DFT results

Formula, Space group, Theory, Result
Ag1 Ni1 Pd2 Sc4, "R-3m, no. 166", DFT (r2SCAN), principal EFG component Vzz at the Ni site 1.47 ×10²¹ V/m²; asymmetry parameter η of the Ni EFG tensor 0.00; Ni quadrupolar coupling constant CQ (absolute value) 5.76 MHz; highest Ni NQR frequency 2.88 MHz; principal EFG component Vzz at the Pd site -0.24 ×10²¹ V/m²; asymmetry parameter η of the Pd EFG tensor 0.00
Ge1 Pd3 Sn2, "P2_1/m, no. 11", DFT (r2SCAN), principal EFG component Vzz at the Ge site -6.11 ×10²¹ V/m²; asymmetry parameter η of the Ge EFG tensor 0.20; Ge quadrupolar coupling constant CQ (absolute value) 29.0 MHz; highest Ge NQR frequency 4.81 MHz
α-VTeO4, P21/c, r2SCAN+U+rVV10, principal EFG component Vzz at the V site 8.58 ×10²¹ V/m²; asymmetry parameter η of the V EFG tensor 0.15; V quadrupolar coupling constant CQ (absolute value) 10.8 MHz; highest V NQR frequency 2.31 MHz; principal EFG component Vzz at the Te site -50.9 ×10²¹ V/m²; asymmetry parameter η of the Te EFG tensor 0.35
In1 Pt6 Sb1, "P4/mmm, no. 123", DFT (r2SCAN), principal EFG component Vzz at the In site 0.60 ×10²¹ V/m²; asymmetry parameter η of the In EFG tensor 0.00; In quadrupolar coupling constant CQ (absolute value) 11.2 MHz; highest In NQR frequency 1.86 MHz; principal EFG component Vzz at the Sb site 0.09 ×10²¹ V/m²; asymmetry parameter η of the Sb EFG tensor 0.00